{"compound": "LaLuAl2O6", "space_group": "#121", "system": "-2% uniaxial strain along [110]", "method": "GGA-PBEsol", "electron band mass [m_e]": 0.71}
{"compound": "cubic perovskite cesium tribromogermanate", "method": "TASK", "electron band mass [m_e]": 0.15}
{"compound": "Ga5AlN6", "space_group": "#8", "method": "GGA-PBEsol", "electron band mass [m_e]": 0.20}
{"compound": "3C-carborundum", "system": "+1.2% uniaxial strain along [001]", "method": "GFN1-xTB (tight binding)", "electron band mass [m_e]": 0.43, "measured": "unstrained SiC (cubic, F-43m): electron mass = 0.345 m_e (average mass at X valley)"}
{"compound": "Cs2SnPbI6", "space_group": "#83", "method": "GGA-PBE", "electron band mass [m_e]": 0.17}
{"compound": "ordered Mg0.25Cd0.25Zn0.5S", "space_group": "#6", "method": "GGA-PBEsol", "electron band mass [m_e]": 0.18}
{"compound": "GeSn2N4", "space_group": "P21/m", "method": "LDA", "electron band mass [m_e]": 0.15}
{"compound": "ScBi2FeO6", "space_group": "R3", "system": "+2.4% uniaxial strain along [0001]", "method": "GGA-PBEsol", "remark": "doubtful", "electron band mass [m_e]": 3.46}
{"compound": "BaPbSn2O6", "space_group": "P4/mmm", "method": "GGA-PBEsol", "electron band mass [m_e]": 0.23}
{"compound": "ordered Hf0.5Zr0.5GeO4", "space_group": "#8", "method": "GGA-PBE", "electron band mass [m_e]": 0.56}
{"compound": "ordered In0.2Ga0.4Al0.4As", "space_group": "#8", "system": "-2% biaxial strain in the (001) plane", "method": "r²SCAN+D3(BJ)", "electron band mass [m_e]": 0.09}
{"compound": "Mg4ZrSnO8", "space_group": "#10", "method": "GGA-PBEsol", "electron band mass [m_e]": 0.41}
{"compound": "Ge5Si7", "space_group": "Cm", "system": "+1% biaxial strain in the (001) plane, other dimensions held", "method": "GGA-PBEsol", "electron band mass [m_e]": 0.27}
{"compound": "W2Mo2Se3Te5", "space_group": "P3m1", "method": "optB88-vdW", "electron band mass [m_e]": 0.47}
{"compound": "CaPbC2O6", "space_group": "#148", "method": "GGA-PBEsol", "electron band mass [m_e]": 1.19}
{"compound": "Y3Sc4InN8", "space_group": "#6", "method": "LAK", "remark": "doubtful", "electron band mass [m_e]": 0.33}
{"compound": "ordered Sn0.2Si0.1Ge0.7C", "space_group": "#5", "system": "+1.5% shear strain between [100] and [001]", "method": "r²SCAN", "electron band mass [m_e]": 0.34}
{"compound": "dizinc stannate (Zn2SnO4)", "space_group": "#55", "system": "+1% biaxial strain in the (001) plane, other dimensions held", "method": "GGA-PBEsol", "electron band mass [m_e]": 0.16, "measured": "unstrained Zn2SnO4 (Fd-3m): electron mass = 0.23 m_e"}
{"compound": "wurtzite magnesium monoxide", "space_group": "#186", "method": "GGA-PBE", "electron band mass [m_e]": 0.35}
{"compound": "Y4AlN5", "space_group": "R-3m", "method": "GGA-PBEsol", "remark": "doubtful: the gap is so narrow that the bands may be inverted", "electron band mass [m_e]": 0.20}
{"compound": "BaSrTe2O6", "space_group": "Pm", "method": "GGA-PBE", "electron band mass [m_e]": 1.40}
{"compound": "PbSrTi2O6", "space_group": "#121", "system": "on the lattice of PbSrSn2O6", "method": "revPBE", "remark": "doubtful", "electron band mass [m_e]": 0.71}
{"compound": "Ba3ZrTi2O9", "space_group": "#25", "system": "+2% uniaxial strain along [001]", "method": "r²SCAN", "electron band mass [m_e]": 0.81}
{"compound": "Ba2Bi2O2Se3", "space_group": "#12", "system": "-1.5% uniaxial strain along [010]", "method": "GGA-PBE", "remark": "doubtful: the result may have an error that comes from the set-up or the analysis", "electron band mass [m_e]": 0.35}